{"compound": "BeZnSeTe", "space_group": "P3m1", "method": "DFT (PBEsol)", "directionally averaged long-wavelength refractive index": 2.716}